First-principles data

Formula; Space group; Case; Functional; Remark; Isotropic component of the ⁹¹Zr hyperfine tensor [MHz]
ordered Hf0.5Zr0.5O2; Pc; complex formed by substitutional Al on the Zr site and substitutional Sc on the Hf site (AlZr–ScHf), polar orthorhombic phase, Hf and Zr in alternate (001) planes, charge -1, spin 1/2, about C1 symmetry, nucleus: Zr with 7 O at 2.01 to 2.41 Å, 2.41 Å from the atom with the most spin; HSE06; "this charge is never the stable one; the isotropic part is numerically unsure by about 3 MHz; the isotropic part lacks core polarization"; 6.79
monoclinic ZrO2; -; complex formed by substitutional F on the O site and substitutional N on the O site (FO–NO), charge -1, spin 1/2, on the O site with 4 Zr at a mean 2.21 Å and the O site with 3 Zr at a mean 2.09 Å, about C1 symmetry, nucleus: Zr with 7 O at 2.08 to 2.26 Å, 3.24 Å from the atom with the most spin; r2SCAN on HSE06 geometries; "hardly checked against measurements for such a metal; much of the isotropic part may be the PAW potential's error; the isotropic part is numerically unsure by about 3 MHz; the orbital term is left out, and may be large; the isotropic part lacks core polarization; in a test radical the isotropic part was over 25% off the all-electron value"; 28.5